| Formula | Symmetry | Case | Theory | Remark | Electron effective mass [electron masses] |
|---|---|---|---|---|---|
| MgHgZn2Se4 | R3m | - | DFT-LDA | doubtful: the gap is so narrow that the bands may be inverted | 0.05 |
| Ba3CaH4N4 | I4mm, #107 | - | PBEsol+D3 | - | 0.30 |
| K2ZrClI3Br2 | Cm, #8 | - | GGA-PBEsol | doubtful | 1.18 |
| hafnium zirconium platinum sulfide HfZrPtS6 | P3m1, #156 | - | r²SCAN+rVV10 | - | 0.64 |
| In3Al2P2As3 | R3m | - | HSE | - | 0.10 |
| BaSrSe2O6 | R-3 | - | HISS | - | 2.23 |
| cesium palladium oxide Cs2PdO2 | Cmc21, #36 | - | r²SCAN+D3(BJ)-ATM | - | 1.25 |
| Ca3SnGe2Te6 | P1, #1 | - | GGA-PBEsol | doubtful | 0.19 |
| InB3N4 | P-43m, #215 | - | GFN1-xTB (tight binding) | - | 0.65 |
| indium gallium aluminum phosphide In3GaAl2P6 | Pmm2, #25 | - | GGA-PBEsol | - | 0.14 |
| CaAlAsO | P63mc | - | mBJ | - | 0.35 |
| Na2Ag2Cl3Br | P4/mmm, #123 | - | vdW-DF-cx | - | 0.29 |
| strontium bismuth silver selenide SrBiAgSe3 | Cmcm, #63 | - | HSE | - | 0.28 |
| Sn3Pb2SeTe4 | C2/m | - | r²SCAN | doubtful | 0.15 |
| rubidium sodium indium bromide Rb2NaInBr4 | P2/m, #10 | - | rMS-RPBEl | - | 0.72 |
| Sr3STe2 | P-3m1, #164 | - | GGA-PBEsol | - | 0.35 |
| Cd2Zn4SeS5 | P1 | - | r²SCAN | - | 0.17 |
| ZnB2O4 | C2/c, #15 | - | GGA-PBEsol | - | 0.54 |
| Hf2SnGeO8 | I-4m2 | - | DFT-LDA | - | 0.42 |
| Hf3S5Se | Cm, #8 | - | HSE06+D3(BJ) | doubtful | 0.56 |
| Al3GaC2O2 | Fmm2, #42 | - | GGA-PBEsol | - | 0.26 |
| KHg2InSe4 | I222 | - | r²SCAN+rVV10 | - | 0.26 |
| cesium lead iridium hydride CsPbIrH6 | P3m1, #156 | - | mBJ | - | 1.05 |
| scandium gallium aluminum nitride Sc2Ga2AlN5 | R3m, #160 | - | r²SCAN | - | 0.25 |
| Rb3TaSeTe3 | R3m, #160 | - | N12 | - | 1.00 |
| Rb2I2BrCl | Cm, #8 | superlattice with a 1 + 1 repeat | r²SCAN+D3(BJ) | - | 0.92 |
| cesium rubidium oxide CsRbO2 | Imm2, #44 | - | mBJ | - | 0.83 |
| MgSbTe2Br | C2/m, #12 | - | r²SCAN | doubtful | 0.27 |
| zinc phosphide ZnP2 | Pna21, #33 | - | r²SCAN | - | 0.49 |
| YGaOSe2 | P4/nmm, #129 | - | TASK | - | 1.14 |
| CaCd2ZnTe4 | R3m | - | DFT-LDA | - | 0.10 |
| La2TeSeS | P2/m, #10 | - | HSE06+D3(BJ) | - | 0.46 |